HSE06+D3(BJ) run on Br in I4/mmm finished: density of states within about 0.2 eV of the Fermi level = 0.268 states/eV per atom, mean Fermi velocity = 20.05 10⁵ m/s
DFT (LDA) run on Al4NP2As in Pmm2 finished: density of states within about 0.2 eV of the Fermi level = 0.030 states/eV per atom
r2SCAN+D3(BJ) run on V2Se3 in C2/m, -0.8% uniaxial strain along [010] (remark: doubtful: the average over energy may be far from the value at the Fermi level itself, and can even change the other way) finished: density of states within about 0.2 eV of the Fermi level = 0.360 states/eV per atom
DFT-r2SCAN run on In3BN2P2 in P3m1, at 3 GPa finished: density of states within about 0.2 eV of the Fermi level = 0.079 states/eV per atom
DFT-PBEsol run on MnPt4Cu3 in Pmmm finished: density of states within about 0.2 eV of the Fermi level = 0.686 states/eV per atom, spin polarisation near the Fermi level = 33.92 %, shear modulus (Hill average) = 79.70 GPa, Young's modulus (Hill average) = 213.4 GPa, largest spin moment on one atom = 3.557 μB, Poisson's ratio (Hill average) = 0.339
optB88-vdW+U+SOC run on ErZrCo2 in Fm-3m finished: density of states within about 0.2 eV of the Fermi level = 0.764 states/eV per atom, largest spin moment on one atom = 2.801 μB, largest orbital moment on one atom, in size = 2.514 μB
WC run on Ta2ZrTiSi4 in Pm, on the lattice of Hf2ZrTiSi4 finished: density of states within about 0.2 eV of the Fermi level = 0.528 states/eV per atom
DFT-HSE06 run on Ta6C in P-31m finished: density of states within about 0.2 eV of the Fermi level = 0.684 states/eV per atom
DFT-PBEsol run on Y3PdIn5 in P-62m, -1.5% uniaxial strain along [1-100] finished: density of states within about 0.2 eV of the Fermi level = 0.304 states/eV per atom, energy relative to the unstrained cell = 1.700 meV/atom, uniaxial stress, positive in tension = -1.648 GPa
PBEsol+SOC run on MoCoSi in F-43m finished: density of states within about 0.2 eV of the Fermi level = 1.408 states/eV per atom, largest spin moment on one atom = 0.322 μB, largest orbital moment on one atom, in size = 0.012 μB
WC run on Eu2In6Cd in P-3m1 finished: density of states within about 0.2 eV of the Fermi level = 0.878 states/eV per atom, spin polarisation near the Fermi level = 48.05 %, largest spin moment on one atom = 6.763 μB
r2SCAN+rVV10 run on Sc5Pt4Li in P4/mmm finished: density of states within about 0.2 eV of the Fermi level = 0.607 states/eV per atom
r2SCAN+SOC run on Ga8Pb in I4/mmm, on the lattice of Al8Pb finished: density of states within about 0.2 eV of the Fermi level = 0.364 states/eV per atom
r2SCAN+rVV10 run on CrPSe4 in C2/m finished: density of states within about 0.2 eV of the Fermi level = 0.251 states/eV per atom, spin polarisation near the Fermi level = 22.52 %, largest spin moment on one atom = 2.889 μB
DFT-PBEsol run on Fe2RuAl3 in P4/mmm (remark: doubtful: it relaxed to a cell whose proportions differ from the given one's by over 8%) finished: density of states within about 0.2 eV of the Fermi level = 0.948 states/eV per atom, spin polarisation near the Fermi level = -50.31 %, largest spin moment on one atom = 0.780 μB
DFT-PBEsol run on Hf2BiN in R3m finished: density of states within about 0.2 eV of the Fermi level = 0.499 states/eV per atom, mean Fermi velocity = 5.377 10⁵ m/s
HSE03 run on CoInAl2 in Cmcm finished: density of states within about 0.2 eV of the Fermi level = 0.294 states/eV per atom
PBEsol+SOC run on Sr2NiCuAs2 in P-6m2 finished: density of states within about 0.2 eV of the Fermi level = 0.466 states/eV per atom
DFT-PBEsol run on VRuGa in P63/mmc finished: density of states within about 0.2 eV of the Fermi level = 0.721 states/eV per atom, shear modulus (Hill average) = 54.71 GPa, Young's modulus (Hill average) = 151.6 GPa, elastic constant C11 = 358.5 GPa, elastic constant C12 = 205.0 GPa, elastic constant C13 = 102.0 GPa
TASK run on GeSnC in I41md finished: density of states within about 0.2 eV of the Fermi level = 0.269 states/eV per atom
PBEsol+SOC run on AmOCl in P4/nmm, +2.25% uniaxial strain along [110] (remark: doubtful) finished: density of states within about 0.2 eV of the Fermi level = 1.548 states/eV per atom
WC run on HfTiAg in P4/mmm finished: density of states within about 0.2 eV of the Fermi level = 0.520 states/eV per atom
DFT-r2SCAN run on Pu2Rh2In in P4/mbm finished: density of states within about 0.2 eV of the Fermi level = 1.347 states/eV per atom, spin polarisation near the Fermi level = 69.38 %, largest spin moment on one atom = 4.947 μB
DFT-HSE06 run on InGaPSb in Pmmm, on the lattice of InGaAsSb finished: density of states within about 0.2 eV of the Fermi level = 0.405 states/eV per atom, mean Fermi velocity = 8.409 10⁵ m/s
HSE12 run on TaNbN in P4/nmm finished: density of states within about 0.2 eV of the Fermi level = 0.358 states/eV per atom
SCAN+rVV10 run on IrNiCu2 in C2/m finished: density of states within about 0.2 eV of the Fermi level = 0.892 states/eV per atom, mean Fermi velocity = 3.016 10⁵ m/s
AM05 run on Fe2AlS2 in I4/mmm finished: density of states within about 0.2 eV of the Fermi level = 0.301 states/eV per atom
optB88-vdW run on Cu3AsTe4 in I-42m, +3% shear strain between [110] and [001] finished: density of states within about 0.2 eV of the Fermi level = 0.502 states/eV per atom, energy relative to the unstrained cell = 1.639 meV/atom, shear stress = 0.634 GPa
vdW-DF-cx run on Sc6CuGa2 in P-62m (remark: doubtful: the average over energy may be far from the value at the Fermi level itself, and can even change the other way) finished: density of states within about 0.2 eV of the Fermi level = 1.631 states/eV per atom
DFT-PBEsol run on MnFe2Co4Pt2 in P3m1, -2% biaxial strain in the (0001) plane finished: density of states within about 0.2 eV of the Fermi level = 1.273 states/eV per atom, spin polarisation near the Fermi level = -33.20 %, largest spin moment on one atom = 2.633 μB, energy relative to the unstrained cell = -0.144 meV/atom, mean in-plane stress, positive in tension = -3.319 GPa
DFT (LDA) run on Nb3MoRu2 in P4/mmm, +1.5% uniaxial strain along [001] (remark: doubtful: the k-mesh, or the interpolation on it, may be too coarse) finished: density of states within about 0.2 eV of the Fermi level = 0.812 states/eV per atom
WC run on Hf2Zr2CN3 in P3m1, +3% biaxial strain in the (0001) plane finished: density of states within about 0.2 eV of the Fermi level = 0.260 states/eV per atom